Computed values

Calculations on Sc8Ti10N21 (Cm) with DFT (r2SCAN) yield a density of 4.40 g/cm³, an energy above competing phases of 51 meV/atom, a cohesive energy of 6.47 eV/atom and a states at Fermi level of 0.09 per eV per atom.